Simulation summary

BeTlSbCl6 (P3), sheet, 1 layer by r2SCAN+rVV10 (remark: doubtful) => E_vac − E_VBM 5.03 eV
ZrHfO4 (#141), (110) facet, d_slab = 7.1 Å by hybrid DFT (HSE06) => E_vac − E_VBM 6.18 eV
Sn2CdPbTe4 (#12), (010) facet, d_slab = 8.8 Å by DFT (r2SCAN) => E_vac − E_VBM 4.75 eV
PbSbO2I, (110) film, about 11 Å thick (on the ordered crystal's own axes) by DFT (r2SCAN) => E_vac − E_VBM 6.08 eV
InAl4P4As (Imm2), (010) surface, 7.9 Å film by r2SCAN+D4 => E_vac − E_VBM 5.31 eV
HfCaO3 (#148), (11-20) facet, d_slab = 5.5 Å by r2SCAN+D3(BJ)-ATM => E_vac − E_VBM 6.19 eV
Pb2AgClBr4 (#12), (100) facet, d_slab = 17.8 Å by DFT (PBEsol) => E_vac − E_VBM 6.26 eV
TaNaBr6 (#12), sheet, 2 monolayers by HISS+SOC => E_vac − E_VBM 8.11 eV